Task: estimate the PBE0@PBE result for GeBi3SbS7 (P3m1, trigonal).
Answer: calculated E_gap 1.53 eV

Experimentally, unstrained Ti3Au (A15, Pm-3n) has a band gap of 0 eV (a metal, no gap).
Q: What does PBEsol give for β-Ti3Au (under biaxial strain of +0.8% in the (001) plane)?
A: The calculated E_gap is 0.00 eV.

Q: What does LAK give for ordered W0.25Mo0.75 (P4/mmm, tetragonal)?
A: The calculated E_gap is 0.00 eV.

In experiments on Au0.5Pt0.5 (alloy), the band gap is 0 eV (metallic, no gap).
Q: What does revPBE give for PtAu (R-3m)?
A: The calculated E_gap is 0.00 eV.

Q: What does r²SCAN give for NbW2Mo3 (C2/m, monoclinic) (under biaxial strain of +1.6% in the (010) plane)?
A: The calculated E_gap is 0.00 eV.

Q: What does HSE06 give for CuCo4AlSe8 (F-43m, cubic)?
A: The calculated E_gap is 1.12 eV.

Q: What does HSE06@PBE give for an atomically thin sheet of ordered PbS0.5Se0.5 (+0.5% equibiaxial in-plane strain)?
A: The calculated E_gap is 1.78 eV.

Task: estimate the PBEsol result for MoNbTi2O8 (C2/m, monoclinic) (under biaxial strain of -2% in the (010) plane).
Answer: calculated E_gap 0.00 eV